(11-20) Sc$_{4}$RhAu$_{2}$Ag surface (space group R-3m, rhombohedral), d$_{slab}$ = 4.7 Å by hybrid DFT (HSE06) -> work function 3.4 eV
Sc$_{3}$Rh$_{2}$Al (space group P4/mmm, tetragonal) by DFT-PBEsol (remark: without LO-TO splitting) -> highest zone-center phonon 311 cm⁻¹